Computed values

As$_{2}$AlN$_{3}$ (space group Cm) by PBEsol → computed smallest direct gap 0.675 eV
AlInTeS$_{2}$ (space group Cm) by HSE06+D3(BJ) → computed smallest direct gap 1.153 eV, hole mass (harmonic mean over directions) 0.512 m_e
Ti$_{2}$LaKO$_{6}$ (space group Amm2), constrained to the KLaHf$_{2}$O$_{6}$ lattice by TPSS → computed smallest direct gap 2.675 eV
ilmenite NbLiO$_{3}$ by HSE06 → computed smallest direct gap 5.618 eV [experimental value: NbLiO3 (R3c): smallest direct gap = 4.3 eV (single crystal, 298 K, direct transition)]